Q: What does PBEsol give for silicon incorporated on the arsenic sublattice in K4HgPAs (R3m) (1-in-4 replacement)?
A: The net spin moment of the cell is 1 μB and the largest spin moment on one atom is 0.164 μB.

Q: What does vdW-DF-cx give for carbon incorporated on the nitrogen sublattice (next to 3 Sn) in Sn3Ge3N8 (R3) (1-in-16 replacement)?
A: The net spin moment of the cell is 1 μB and the largest spin moment on one atom is 0.543 μB.

Q: What does PBE+D3 give for a neutral vacant tin site (site 2 of 2) in Sn3GeO8 (Immm) (24-atom supercell)?
A: The net spin moment of the cell is 4 μB and the largest spin moment on one atom is 0.644 μB.

Q: What does PBE give for cadmium incorporated on the indium sublattice in ScIn2AlN4 (P-42m) (with 6.25% cadmium)?
A: The net spin moment of the cell is 1 μB and the largest spin moment on one atom is 0.114 μB.

Q: What does r2SCAN+rVV10 give for cobalt incorporated on the silver sublattice (site 3 of 5) in orthorhombic Ag8SnSe6 (1-in-16 replacement) (remark: doubtful: the moment doesn't fit the electron count, so bands are partly filled on this k-mesh)?
A: The net spin moment of the cell is 2.111 μB and the largest spin moment on one atom is 1.914 μB.

Q: What does PBE give for a neutral Al vacancy (next to 1 P and 3 Sb) in Al2PSb (R3m) (28-atom cell) (remark: doubtful)?
A: The net spin moment of the cell is 0.245 μB and the largest spin moment on one atom is 0.019 μB.

Task: estimate the r2SCAN+rVV10 result for nitrogen incorporated on the selenium sublattice in HfSe2 (hafnium(IV) selenide) (P-3m1) (25% N-doped, under -0.5% (0001) epitaxial strain) (remark: doubtful: the moment doesn't fit the electron count, so bands are partly filled on this k-mesh).
Answer: net spin moment of the cell 0.754 μB and largest spin moment on one atom 0.311 μB

Q: What does HSE06 give for Ge substituting for In (site 2 of 3) in a sheet of In5GaS6 (1 in 15) (remark: doubtful)?
A: The net spin moment of the cell is 1 μB.

Task: estimate the r2SCAN result for a neutral Li-on-Nb antisite in KLi4NbO5 (P-1) (44-atom cell).
Answer: net spin moment of the cell 4 μB and largest spin moment on one atom 0.743 μB

Q: What does PBE give for B substituting for Si in α-quartz SiO2 (P3121) (11.1% B)?
A: The net spin moment of the cell is 0.999 μB and the largest spin moment on one atom is 0.219 μB.

Task: estimate the WC result for a neutral vacant carbon site (next to 4 C) in SiC3 (R3m) (-0.75% equibiaxial strain in (0001) ∥ cubic {111}, supercell size: 28 atoms).
Answer: net spin moment of the cell 2 μB and largest spin moment on one atom 0.240 μB

Task: estimate the PBE+U result for a neutral vacant oxygen site in cubic strontium titanium trioxide (40-atom supercell) (remark: doubtful: the moment doesn't fit the electron count, so bands are partly filled on this k-mesh).
Answer: net spin moment of the cell 1.263 μB and largest spin moment on one atom 0.250 μB

Task: estimate the PBEsol result for antimony incorporated on the selenium sublattice in MgCdSe2 (I-42d) (1-in-16 replacement) (remark: doubtful).
Answer: net spin moment of the cell 1.001 μB and largest spin moment on one atom 0.250 μB

Q: What does PBEsol give for carbon incorporated on the nitrogen sublattice (next to 1 Nb and 1 Ta) in Ta3NbN4O4 (Cm) (with 8.33% carbon)?
A: The net spin moment of the cell is 1 μB and the largest spin moment on one atom is 0.298 μB.

Task: estimate the r2SCAN result for chlorine incorporated on the oxygen sublattice (site 1 of 4) in AlTaO4 (aluminum orthotantalate) (C2/m) (1-in-24 replacement).
Answer: net spin moment of the cell 1 μB and largest spin moment on one atom 0.170 μB

Task: estimate the PBEsol result for mercury incorporated on the aluminum sublattice (site 4 of 6) in GaAl6N7 (R3m) (with 5.56% mercury).
Answer: net spin moment of the cell 0.953 μB and largest spin moment on one atom 0.186 μB

Task: estimate the PBE0 result for a neutral vacant phosphorus site (site 2 of 3) in Li3AgBe4P4 (I4mm) (24-atom supercell) (remark: doubtful: the moment doesn't fit the electron count, so bands are partly filled on this k-mesh).
Answer: net spin moment of the cell 0.750 μB and largest spin moment on one atom 0.060 μB

Q: What does PBE give for a neutral Bi vacancy (next to 4 Se and 2 Te) in a sheet of BiSbSeTe2 (20-atom cell) (remark: doubtful: the moment doesn't fit the electron count, so bands are partly filled on this k-mesh)?
A: The net spin moment of the cell is 0.521 μB and the largest spin moment on one atom is 0.045 μB.

Q: What does PBEsol give for a neutral vacant lithium site (site 1 of 2) in Li3Co2VO6 (C2/m) (24-atom supercell)?
A: The net spin moment of the cell is 3 μB and the largest spin moment on one atom is 1.307 μB.

Q: What does LDA give for Fe substituting for V in MoVS4 (P-6m2) (1 in 4) (remark: doubtful)?
A: The net spin moment of the cell is 0.000 μB.

Task: estimate the HSE06@PBE result for a neutral arsenic interstitial in Al4PAs2Sb (Pm) (32-atom supercell).
Answer: net spin moment of the cell 1 μB and largest spin moment on one atom 0.185 μB

Q: What does r2SCAN give for nitrogen incorporated on the oxygen sublattice in ThHf2O6 (P-31m) (with 16.7% nitrogen)?
A: The net spin moment of the cell is 1 μB and the largest spin moment on one atom is 0.661 μB.

Q: What does PBEsol give for strontium incorporated on the rubidium sublattice (site 1 of 2) in Rb2SBr3I3 (R3m) (with 25% strontium) (remark: doubtful)?
A: The net spin moment of the cell is 0.111 μB and the largest spin moment on one atom is 0.030 μB.

Q: What does PW91 give for nitrogen incorporated on the oxygen sublattice (next to 3 Ga) in AlGaZnO4 (R3m) (with 25% nitrogen)?
A: The net spin moment of the cell is 1 μB and the largest spin moment on one atom is 0.465 μB.

Q: What does revPBE give for a neutral vacant aluminum site (site 2 of 2) in SrAl4O7 (strontium dialuminate) (C2/c) (24-atom supercell)?
A: The net spin moment of the cell is 3 μB and the largest spin moment on one atom is 0.791 μB.

Task: estimate the LDA result for bismuth incorporated on the sulfur sublattice (site 1 of 4) in GaS (gallium monosulfide) (P6_3mc) (1-in-24 replacement) (remark: doubtful: the moment doesn't fit the electron count, so bands are partly filled on this k-mesh).
Answer: net spin moment of the cell 0.737 μB and largest spin moment on one atom 0.367 μB

Q: What does LDA give for phosphorus incorporated on the carbon sublattice in zinc-blende germanium carbide (F-43m) (with 25% phosphorus) (remark: doubtful)?
A: The net spin moment of the cell is 0.446 μB and the largest spin moment on one atom is 0.061 μB.

Task: estimate the LDA result for nickel incorporated on the gallium sublattice in CdZnGa4O8 (F-43m) (1-in-8 replacement).
Answer: net spin moment of the cell 1 μB and largest spin moment on one atom 0.713 μB

Q: What does LDA give for cadmium incorporated on the gallium sublattice (site 1 of 3) in Ga3AlP2As2 (Pmm2) (with 8.33% cadmium) (remark: doubtful)?
A: The net spin moment of the cell is 0.003 μB and the largest spin moment on one atom is 0.000 μB.

Task: estimate the PBE result for gold incorporated on the platinum sublattice (6-fold site) in KPt2Se3 (R-3m) (1-in-8 replacement) (remark: doubtful).
Answer: net spin moment of the cell 1 μB and largest spin moment on one atom 0.182 μB

Q: What does r2SCAN+D3(BJ) give for a neutral vacant cadmium site in MgCdSSe (P3m1) (36-atom supercell)?
A: The net spin moment of the cell is 2 μB and the largest spin moment on one atom is 0.282 μB.

Q: What does r2SCAN give for iron incorporated on the aluminum sublattice (next to 3 As and 1 P) in Al3As2P (P3m1) (1-in-12 replacement)?
A: The net spin moment of the cell is 4.999 μB and the largest spin moment on one atom is 3.630 μB.